According to r²SCAN, the neutral point defect V<sub>Cr</sub> (4-fold site) in LiCr<sub>3</sub>O<sub>8</sub> [Pnnm, #58] (48-atom cell, chemical potentials of the pure elements) (remark: not the ground state) has a defect formation energy of 9.3 eV. At the PBEsol level, a neutral Ge vacancy (site 1 of 15) in SnGe15 [P3m1] (48-atom cell, Sn-rich) (remark: doubtful) shows a defect formation energy of 2.0 eV. According to r²SCAN, the neutral point defect V<sub>Ag</sub> in Li<sub>2</sub>AgSn [Fm-3m, #225] (32-atom cell, chemical potentials of the pure elements) has a defect formation energy of 0.6 eV. According to PBE, the neutral point defect V<sub>O</sub> (site 4 of 6) in InGa<sub>3</sub>O<sub>6</sub> [Cm, #8] (30-atom cell, chemical potentials of the pure elements) has a defect formation energy of 4.1 eV.